Q: What does GGA-PBEsol give for KLaZr2O6 (I-42m) (+1.2% biaxial strain in the (001) plane)?
A: The hole conductivity effective mass (directional harmonic mean) is 1.306 m_e, the strain energy is 3.282 meV/atom and the average in-plane stress (tensile positive) is 3.348 GPa.